Task: estimate the PBE0-D3(BJ) result for the gas-phase reaction Mo(EtCp)(CO)2(NO) → Mo(EtCp)(CO)(NO) + CO.
Answer: initial-state Mo-C bond length for the ligand that is lost 1.978 angstrom, summed Wiberg-Mayer bond order to the departing ligand 1.01, k_rel (relaxed force constant) of the bond undergoing dissociation 271 N/m, net Bader charge on the leaving group in the reactant -0.29 e and De to unrelaxed fragments 250 kJ/mol

Task: estimate the r2SCAN+rVV10//rev-vdW-DF2 result for Al/Sc-terminated Al3Sc(111) with adsorbed CH2N (remark: the same calculation in rev-vdW-DF2 missed its lab check).
Answer: formation energy relative to CH4(g), NH3(g) and H2(g) 1.03 eV

Task: estimate the r2SCAN+rVV10 result for a Cl atom (in a molecule with no bond to the surface; bonded to Si; accepting 2 H bonds from O) of intact adsorbed SiMe3Cl on amorphous SiO2 surface with OH at an areal density of 4.1 nm⁻² (coverage 0.69 per nm²) (remark: one small patch, and a learned potential made the glass; the surface is metastable, as it has a lower form).
Answer: bonded Cl–Si distance 2.15 angstrom, closest H···acceptor contact distance in hydrogen bonds received from O–H groups 2.22 angstrom and height along the surface normal, measured from the adsorbate-free slab's topmost heavy atom -0.7 angstrom

Task: estimate the rev-vdW-DF2//r2SCAN+rVV10 result for the reaction Hf* + 4 F* + 2 HNMe2(g) → Hf vacancy + HfF2(NMe2)2(g) + 2 HF(g) at a top Hf atom (originally bonded to 5 F and 1 O) on amorphous HfO2 (6.7 F nm⁻²) (1.19 nm² cell) (remark: r2SCAN+rVV10 missed its lab check on which materials etch; one patch of a glass that a learned potential made; the surface is metastable, as it has a lower form).
Answer: net reaction energy per atom removed 5.57 eV

Q: What does r2SCAN-D4//ωB97X-D3(BJ) give for the gas-phase dissociative ionization e⁻ + APTES → CH3CH2OSi(OCH2CH3)CH2CH2CH2NH2⁺ (rearranged) + OEt + 2 e⁻ (parent molecule: (3-aminopropyl)triethoxysilane) (remark: not checked against measurements; a structure keeps a stray imaginary mode)?
A: The reaction threshold energy from thermochemistry at 0 K is 8.60 eV.

Task: estimate the ωB97M-V/SMD//B3LYP-D4 result for HfF3-OSi(OH)3 dissolved in water (before any attack on the bond shown by the dash).
Answer: bond order (Wiberg) of the Hf–O linkage to the departing fragment 0.89, intrinsic atomic orbital (IAO) charge on the Hf center 2.11 e, IAO charge on the leaving O -0.94 e, energy of the highest occupied molecular orbital -11.519 eV and LUMO energy (may be a diffuse state) 0.431 eV

Task: estimate the HSE06-D3(BJ)//r2SCAN+rVV10 result for the etch step ClF3(g) → ClF2 (near the surface, with no covalent bond to it) + F (on 1 S), where the ClF2 is held as an anion (ClF3 breaking its Cl-F bond) on monolayer WS2 (1.39 nm² cell) (remark: not checked against measurements).
Answer: E_ads = E(surface + reactant) − E(surface) − E(reactant) -0.33 eV and reaction energy from separated reactants to product -0.25 eV

Q: What does LAK on r2SCAN geometries give for an O atom (bonded to 2 Ga and 2 Zn at 1.90 to 2.11 Å) in Ga-Zn-O in the amorphous phase (Ga:Zn at. ratio 1:1) (defect-free, quenched sample 2) (remark: such values missed their lab check; a learned potential made the glass)?
A: The oxygen-17 quadrupolar coupling C_Q is 1.77 MHz.

Q: What does scalar-relativistic Hartree-Fock give for an isolated Mn⁰–Nb⁰ atom pair (lowest electronic state found, relative to the separate atoms) (remark: not checked against measurements)?
A: The two-body interaction energy at 0.6 Å separation is 950.1 eV, the two-body interaction energy at 0.7 Å separation is 533.3 eV, the two-body interaction energy at 0.8 Å separation is 296.6 eV, the two-body interaction energy at 0.9 Å separation is 171.0 eV, the two-body interaction energy at 1 Å separation is 102.2 eV and the two-body interaction energy at 1.1 Å separation is 63.12 eV.

Task: estimate the ωB97X-D3(BJ) result for the gas-phase oxidative addition PtCl2(CO)2 + H2 → PtH2Cl2(CO)2.
Answer: Hirshfeld charge of Pt in the first reactant 0.33 e, interatomic distance of the second reactant's H–H bond involved in the reaction 0.76 angstrom and bond order (Mayer) of the second reactant's H-H bond involved in the reaction 1.00

Q: What does r²SCAN give for an unsupported nanowire of diameter 1.63 nm with its axis along [110], made of CoSi2 (space group No. 225) (63 atoms per repeat, as Co21Si42)?
A: The fraction of bulk bonds broken in the ideal cut (bond cutoff 2.76 Å) is 14 % and the undercoordinated atom fraction (as cut, before relaxation) is 48 %.

Q: What does B2GP-PLYP-D3(BJ)//ωB97X-D3(BJ) give for bond scission in a free FeF2(CO)3 molecule to form FeF2(CO)2 and CO (remark: not checked against measurements)?
A: The ΔE_diss(0 K) is 0.24 eV.

Q: What does GGA-PBEsol give for the band of the antisymmetric C-H stretch of CH3 bonded to C (6 modes per cell) at the reacting site after the step N-H* + Hf(NEtMe)4 → N-Hf(NEtMe)3* + HNEtMe on AlN(10-10) with 1 ML NH2 atop surface Al and 1 ML H atop surface N (one per site) (0.9 nm² cell) (remark: not checked against measurements; the product may have lower forms; rough, from few k-points)?
A: The infrared intensity per cell, sum of the two in-plane polarizations is 160 km/mol.

Q: What does r2SCAN+rVV10//rev-vdW-DF2 give for SiH3I(ads) → SiH2I(ads) + H(ads) on NiSi(111) with mixed Ni/Si termination (remark: the same calculation in rev-vdW-DF2 missed its lab check; DFT didn't follow the whole path)?
A: The forward activation barrier from the adsorbed reactant is 0.10 eV and the ETS relative to the gas-phase reactant is -0.49 eV.

Q: What does RPBE ΔSCF on r2SCAN+rVV10 geometries give for an F atom (bonded to Ir of the surface; one of 2 alike) of reacted SF4 (split into F2OS (with O from the slab, on Ir) and 2 × F (on Ir)) on Ir(111) surface with a 1/4 ML (2×2) oxygen overlayer in fcc hollow sites (coverage 0.98 per nm²) (remark: its lab check passed, but had no case like this; other products may be lower)?
A: The F 1s binding energy (referenced to the Fermi level, calibrated to one measured line) is 681.95 eV.

Q: What does optB88-vdW on rev-vdW-DF2 geometries give for an ordered monolayer of the phosphonic acid C8H19O3P (R-PO(OH)2 → RPO3H* + H*, R = octyl, H* on a surface anion) on clean alpha-Al2O3 (0001) (3.41 molecules per nm², 2 per cell) (remark: this kind of calculation missed its lab check; such changes were mostly too negative; protons moved, so the layer isn't quite the equation's product; includes a rearrangement of the surface)?
A: The coating-induced work function change Δφ from the vacuum level shift under flat-band conditions is 0.31 eV.